DFT results

Q: What does r2SCAN+rVV10 give for the band of the antisymmetric Ti-Cl stretch of Cl bonded to Ru and Ti (one mode per cell) at the reacting site before the step TiCl3* → TiCl2* + Cl* (earlier: TiCl4 dissociates at its bond to Cl) on clean Ru(0001) (lateral cell size 1.0 nm²)?
A: The mean length of the stretching bonds is 2.322 Å and the Cartesian force constant between the bond's two atoms (along the bond) is 7.3 eV/Å².